When antipolar orthorhombic (Pbca) HfO2 with Sc on 6.25% of the cation sites and compensating vacancies on 1.56% of the O sites (clamped to the polar phase's (001) plane at -1% biaxial strain, in its own lowest orientation, one quasi-random Hf30Sc2O63 cell) is calculated with LDA (remark: not checked against measurements), the theoretical band gap (counting any defect levels) is 3.5 eV.

We ran transition-state theory on ωB97M-V//r2SCAN+rVV10 on the reaction O-SbCl2* + Se(SiMe3)2 → O-SbCl(Se(SiMe3))* + SiMe3Cl (ligand swap with a co-reactant; following O-H* + SbCl3 → O-SbCl2* + HCl; the grafted Sb is bonded to one O of the surface) on α-cristobalite SiO<sub>2</sub>(101) terminated by 4.9 non-geminal single silanol groups per nm² (1.63 nm² cell) (remark: not checked against measurements; a higher saddle may lie on the way) and found that its log₁₀ of the first-order rate constant for reaction from the adsorbed state, in s⁻¹, at 100 °C is -5.8, its log₁₀ of the first-order rate constant for reaction from the adsorbed state, in s⁻¹, at 200 °C is -2.1, its log₁₀ of the first-order rate constant for reaction from the adsorbed state, in s⁻¹, at 300 °C is 0.3 and its log₁₀ of the first-order rate constant for reaction from the adsorbed state, in s⁻¹, at 400 °C is 1.9.

We ran ωB97M-V/C-PCM//B3LYP-D4 on the aqueous cleavage of the Si-Si bond of SiF3-SiH2CH3 (a cluster model of carbon-doped silicon) by water (3 further explicit waters, in pure water, associative path) (remark: this method missed its lab check; the change with temperature is unreliable; a lower path may exist) and found that its base-10 logarithm of the per-bond Eyring rate (s⁻¹) in neat water at 80 °C is -9.0 and its base-10 logarithm of the per-bond Eyring rate (s⁻¹) in neat water at 160 °C is -6.5.

When the reaction 1/2 [ScBr3]2(g) + 5/2 SiH3N(CH3)2(g) → ScSi(s) + 5/2 CH3NCH2(g) + 3/2 SiBr2(g) + 5 H2(g) is calculated with ωB97M-V with measured sublimation enthalpies and rev-vdW-DF2's formation energy of the solid (remark: this method missed its lab check), the ΔH<sub>r</sub> at 298 K is 6.59 eV.

When a Ba atom occupying an In lattice site (Ba<sub>In</sub>) in zinc-blende InSb is calculated with r2SCAN+rVV10 with HSE06 band edges + a hydrogenic model with r2SCAN's band mass (remark: an unsure finite-size correction; not converged with the cell's size; spin-orbit coupling matters here, and is left out; this method missed its lab check), the (0/1+) CTL above the VBM is 0.36 eV and the (0/1+) CTL below the CBM is 0.00 eV.

We ran HSE06 on r2SCAN geometries on a Zn atom (with a share of the trapped electrons; neighbours O at 1.92, 2.04 and 2.36 Å; nearest metal Zn at 2.43 Å; 1.55 Å from the defect) at an O vacancy with one H 2.4 Å away (charge -1; as H on metal; the missing O was bonded to 1 In and 2 Zn; the metals nearest to the vacant site are Zn at 1.5 Å, Zn at 1.6 Å, In at 2.4 Å, Zn at 2.8 Å and Zn at 2.9 Å) in amorphous In-Ga-Zn oxide (In:Ga:Zn = 5:1:6) (remark: such values missed their lab check; a learned potential made the glass; it may ionize in a larger cell; metals trap two of the electrons, and in HSE06 such forms are almost never as stable as charge +1) and found that its ⁶⁷Zn quadrupolar coupling constant C_Q is 34.6 MHz and its electric field gradient asymmetry parameter is 0.70.

We ran r2SCAN-D4//ωB97X-D3(BJ) on the gas-phase ion-pair formation e⁻ + SbMe2(NHtBu) → SbMe2⁻ + NHtBu⁺ (rearranged) + e⁻ (remark: not checked against measurements) and found that its thermochemical onset at 0 K is 6.60 eV.

We ran TASK on substitutional S on the Si sublattice with added H, close to the interface of SiO<sub>2</sub> on Si(001) (model 3) (3.7 Å into the Si from interface 1) (remark: one site in one model; the same calculation in HSE06 missed its lab check) and found that its Fermi energy relative to the Si VBM at which charge states +1 and 0 are equally stable is 1.00 eV.

When aqueous [VO(C6H6O7)(OH)(H2O)] (distorted octahedral, singlet, ligand bound by 1 alcohol O and 2 carboxyl O, protonated at carboxyl O ×2; ligand, in any protonation state: citrate) is calculated with B3LYP-D4/C-PCM with no outer waters, the maximum harmonic vibrational wavenumber is 3800 1/cm.

We ran transition-state theory on HSE06-D3(BJ)//r2SCAN+rVV10 on the ligand transfer F* + Zn(C2H5)2 → C2H5* + ZnF(C2H5), which hands C2H5 to a top La atom (originally bonded to 9 F) on (0001)-oriented LaF<sub>3</sub> surface (1.33 nm² cell) (remark: r2SCAN+rVV10 missed its lab check on barriers; a lower path may exist; the barrier may be largely the molecule's release from another site; the products lie above the transition state) and found that its log10(rate/s⁻¹) per free site, from the gas at 1 Torr and 150 °C is -10.9, its log10(rate/s⁻¹) per free site, from the gas at 1 Torr and 250 °C is -8.7, its log10(rate/s⁻¹) per free site, from the gas at 1 Torr and 350 °C is -7.2, its log10 of the first-order rate constant in s⁻¹ for reaction of the adsorbed reactant at 150 °C is -7.7, its log10 of the first-order rate constant in s⁻¹ for reaction of the adsorbed reactant at 250 °C is -3.8 and its log10 of the first-order rate constant in s⁻¹ for reaction of the adsorbed reactant at 350 °C is -1.2.

When cleavage through a sheet of interstitial B in the (111) plane of Rh (Fm-3m) (4.0 B per nm² or 1 per 4 primitive cells of the plane, neutral cell, cut between atomic planes 2.19 Å apart) is calculated with RPBE on rescaled r2SCAN geometries (remark: not checked against measurements; may be of another magnetic state), the change in relaxed cleavage energy per boron atom (energy of segregation from the crystal to the cleaved surface, negative means embrittlement) is 0.05 eV, the relative change in relaxed cleavage energy compared with the pristine crystal is 0.8 % and the relaxed cleavage energy (sum over both faces) is 3.68 J/m2.

We ran HSE06 on interstitial Cu in alpha-Al2O3 (R-3c) (charge +2, 1 unpaired electron) and found that its Cu–O distance to the 2 nearest O neighbors is 1.93 Å, its k<sub>stretch</sub>(Cu–O) for the 2 nearest O atoms is 8.6 eV/Å², its 3rd to 4th shortest Cu–O interatomic distance is 1.95 Å, its Cu–O bond-stretching force constant k (3rd–4th closest O atoms) is 8.1 eV/Å², its Cu–O distance (5th to 6th nearest O atoms) is 2.06 Å and its bond-stretching force constant k between Cu and its 5th through 6th closest O atoms is 5.4 eV/Å².